First-principles data

When the gas-phase dissociative electron attachment e⁻ + SeCl(NHtBu) → Se(NHtBu)⁻ + Cl is calculated with ωB97M-V//ωB97X-D3(BJ) (remark: not checked against measurements), the 0 K thermochemical threshold energy is 1.18 eV.
When hexagonal WSe2 (2H, P63/mmc) with 6.25% Cl occupancy of the Se site (2.0×10²¹ Cl atoms/cm³) (ordered uncharged dopants in a bulk layered crystal, r2SCAN+rVV10-optimized lattice of the undoped material, spin-orbit effects ignored) is calculated with r2SCAN on r2SCAN+rVV10 geometries (remark: not checked against measurements), the ΔE_VBM (doped minus undoped, host cores aligned) is -0.073 eV, the spectral weight retained by the valence band edge is 97 %, the Cl contribution to the valence band maximum is 0.5 %, the conduction-band shift ΔEc relative to the undoped crystal, aligned at the host cores is -0.174 eV, the unfolded spectral weight of the conduction band minimum is 84 % and the Cl share of the CB edge is 3.1 %.
When Pt diffusion via vacancies in ScAl [#221] (occupying the Al lattice site, associated with a missing Al atom) is calculated with r2SCAN meta-GGA (remark: not checked against measurements; the whole cell distorts, so it may depend on the cell's size; an upper bound; activation energies built on it missed their lab check), the migration energy for three-dimensional diffusion is 2.85 eV and the maximum saddle-point energy of the dopant-moving jumps, with the lowest dopant–vacancy pair as zero is 2.35 eV.
We ran optB86b-vdW on r2SCAN geometries on interstitial Si (Si_i) diffusion in W2N [#141] (remark: not checked against measurements; the host's order may not be its lowest; a lower, disordered structure isn't counted) and found that its migration energy in the (001) plane is 1.90 eV, its migration energy for three-dimensional diffusion is 2.53 eV and its solution energy at the highest saddle point, relative to bulk Si is 6.08 eV.
When Cl replacing C next to Ti replacing Si in 4H-SiC (4H polytype, charge +1, spin 1, on the quasi-cubic site of C and the quasi-cubic site of Si, about Cs symmetry, nucleus: Si with 3 C at 1.83 to 1.84 Å and 2 Si at 2.61 to 2.62 Å, 4.14 Å from the atom with the most spin) is calculated with HSE06 hybrid DFT (remark: the ground state is unsure), the N↑ − N↓ in the atom's Voronoi cell is 0.361 electrons, the s-projected spin magnetization within the atom's PAW sphere is 0.017 electrons, the p contribution to the site's PAW-sphere spin magnetisation is 0.157 electrons and the d contribution to the site's PAW-sphere spin magnetisation is 0.011 electrons.
We ran RPBE//rev-vdW-DF2 on the reaction SiBrI* → SiI* + Br* on Sc/Si-terminated ScSi(010) (axes c < a < b) (remark: not checked against measurements) and found that its ΔE_rxn (species adsorbed separately) is -1.54 eV.
When Mg on Si's site next to interstitial K in alpha-quartz SiO2 [P3221] (charge 0, spin 1/2, about C1 symmetry, nucleus: Si with 4 O at 1.59 to 1.66 Å, 3.65 Å from the atom with the most spin) is calculated with DD-PBE0 on HSE06 geometries (remark: HSE06, which gave the structure, may spread the hole too far), the N↑ − N↓ in the atom's Voronoi cell is 0.004 electrons.
We ran rev-vdW-DF2 on the reaction Ru(dmpd)2* + O* → Ru(CH3C(CH)CHC(CH2)CH3)(dmpd)* + OH* on Ru(0001) (dmpd: 2,4-dimethylpentadienyl) (remark: this method missed its lab check; a lower path, on which other bonds change too, may exist; the barrier may be far too high, as the path may not begin at the reactant's lowest pose) and found that its Ea relative to separately adsorbed reactants is 1.48 eV.